NbSSe, 2D sheet, two layers, parallel, Se over S
functional: LDA
D(E) averaged from about 0.2 eV below to about 0.2 eV above E_F: 0.903 states/eV per atom

1T-TiSeS, 1 + 1 superlattice
functional: r²SCAN+D3(BJ)
cell volume per atom: 20.4 A^3/atom